Calculated properties

formula & space group & case & theory & remark & surface energy [J/m2] \\
\hline
BiZnO$_3$ & No. 146 & (0001) surface plane & r²SCAN & - & 0.5 \\
SrIn2O4 & Pnma & (101) surface & r²SCAN & - & 1.4 \\
LiCuGaAlS4 & P2221 & (101) surface & r2SCAN+rVV10 & - & 0.7 \\
MnFe$_6$Al & No. 65 & (001) surface plane & r²SCAN & - & 2.5 \\
V3N2 & R-3c & (10-14) surface & r²SCAN & - & 2.5 \\
(NH$_4$)$_3$Zn$_5$In$_2$F$_{15}$ & No. 5 & (11$\bar{2}$) surface plane & r²SCAN & - & 0.4 \\
Nb$_4$Tl$_2$C$_3$ & No. 164 & (0001) surface plane & r2SCAN+rVV10 & - & 0.8 \\
VO(NO$_3$)$_3$ & No. 14 & (001) surface plane & r2SCAN+rVV10 & - & 0.2 \\
Cs2GeCl4 & Pnma & (010) surface & r2SCAN+rVV10 & - & 0.2 \\
FeZr$_6$Br$_{12}$ & No. 148 & (21$\bar{3}$1) surface plane & r2SCAN+rVV10 & - & 0.2 \\
Al$_2$Te$_3$ & No. 164 & (0001) surface plane & r2SCAN+rVV10 & - & 0.1 \\
Ca$_{12}$Ga$_8$Al$_3$Si$_{12}$AsN$_{36}$ & No. 1 & (010) surface plane & r²SCAN & - & 1.4 \\
NaLi$_2$Sb & No. 225 & (331) surface plane & r2SCAN+rVV10 & - & 0.6 \\
CoSi$_4$ & No. 139 & (112) surface plane, without spin polarization & r²SCAN & - & 1.3 \\
Ta4Co2N & Fd-3m & (110) surface & r²SCAN & - & 3.0 \\
K$_2$PbSnCl$_6$ & No. 14 & (001) surface plane & r2SCAN+rVV10 & - & 0.2 \\
Al2VO4 & P4122 & (110) surface & r2SCAN+U & - & 1.7 \\
Ti$_3$BN & No. 63 & (011) surface plane & PBEsol & - & 2.5 \\
Ta8Os3Ir5Be3Al3Sn5 & R3m & (01-12) surface & r²SCAN & may be polar & 2.2 \\
NiAl$_2$GeO$_6$ & No. 146 & (2$\bar{1}$$\bar{1}$6) surface plane & r2SCAN+U & - & 1.8 \\
Cu$_{24}$Al$_7$Sn & No. 44 & (011) surface plane & r²SCAN & - & 1.5 \\
Ta$_3$VC$_4$ & No. 221 & (100) surface plane & r²SCAN & - & 1.7 \\
Sc4Ti4WRu6Ir & Fm-3m & (331) surface & PBEsol & - & 2.5 \\
LiNbO3-type MgTiO$_3$ & - & (10$\bar{1}$4) surface plane & r²SCAN & - & 1.5 \\
CaScO2 & R-3m & (10-14) surface & r²SCAN & - & 0.8 \\
Ti$_2$BN & No. 186 & (10$\bar{1}$2) surface plane & r²SCAN & - & 2.7 \\
Be$_2$Zn$_3$Al$_5$As$_5$Te$_5$ & No. 17 & (510) surface plane & r²SCAN & - & 0.6 \\
Cd2Be5Te7 & I-4m2 & (001) surface & r2SCAN+rVV10 & - & 0.7 \\
Ca$_2$Sn$_5$Te$_8$ & No. 123 & (201) surface plane & r2SCAN+rVV10 & - & 0.3 \\
CuMgSiPN$_4$ & No. 82 & (110) surface plane & r²SCAN & - & 2.1 \\
TlNbO$_3$ & No. 160 & (10$\bar{1}$1) surface plane & r²SCAN & - & 0.5 \\
Li$_2$Rh$_3$Sn & No. 164 & (10$\bar{1}$4) surface plane & r2SCAN+rVV10 & - & 1.9 \\